Crystal, Space group, Case, Theory, Remark, Result, measured
tetragonal SrAl₄, "I4/mmm, tetragonal", -, PBE, -, lattice parameter a 4.461 angstrom; c-axis lattice parameter 11.27 angstrom, "a = 4.46 Å (BaAl4 type (D1_3), X-ray diffraction)"
Ta₃N₅, -, "(001) thin film, thickness ≈ 10 Å, Sb substituted for the outermost Ta", PBE, -, ionisation energy 4.99 eV, -
rhombohedral ordered In₀.₅Ga₀.₅N, "R3m, rhombohedral", "neutral V_Ga defect, periodic cell with 28 atoms", r2SCAN, -, net μ_spin per cell 3 Bohr magnetons; largest local magnetic moment (spin contribution) 0.493 Bohr magnetons, -
rhombohedral Ge₂C₃, "R3m, rhombohedral", "2D sheet, 1-layer", rev-vdW-DF2, -, formation energy from the elements 0.81 eV per atom, -
rhombohedral LiMgH₃, "R3c, rhombohedral", "neutral V_Mg defect, periodic cell with 70 atoms", PBEsol, -, net μ_spin per cell 2 Bohr magnetons; largest local magnetic moment (spin contribution) 0.109 Bohr magnetons, -
L10 FePt(101) surface, -, film 13.1 angstroms in thickness, PBE, doubtful: it includes the strain energy of another functional's geometry, surface energy σ 1.93 J/m², -
monoclinic Cr₃Se₄(001) surface, "C2/m, monoclinic", film 11.2 angstroms in thickness, r2SCAN, -, WF 4.99 eV, -
rhombohedral ordered Cd₀.₈Hg₀.₂Te(112̄0) surface, "R3m, rhombohedral", film 6.9 angstroms in thickness, MACE-MPA-0 (machine-learned potential), -, surface energy σ 0.16 J/m², -
trigonal Ba₃Sn₂RuO₉, "P3̄m1, trigonal", -, SevenNet-0 (machine-learned potential), -, bulk modulus 137 GPa, -
monoclinic YScTa₂O₈, "P2, monoclinic", "neutral V_O defect (next to 1 Sc, 1 Ta and 1 Y), 24-atom supercell, elemental reference states", PBEsol, -, formation energy E_f 6.87 eV, -
RhTaO4, I41md, "(110) surface, 7.1 Å film", revTPSS, doubtful: it includes the strain energy of another functional's geometry, surface energy σ 1.39 J/m², -
tetragonal VIr₃, "I4/mmm, tetragonal", "neutral v_Ir defect (site 1 of 2), 32-atom cell, Ir-rich growth conditions", SevenNet-0 (machine-learned potential), -, formation energy E_f 2.20 eV, -